First-principles data

Calculations on Bi2AsS (11-20) (#166) (d_slab = 4.0 Å) with HSE06 hybrid DFT yield a work function Φ of 4.12 eV.